Simulation summary

Cr2Re2O9 (space group Fdd2) by r²SCAN => largest local magnetic moment (spin contribution) 2.800 μ_B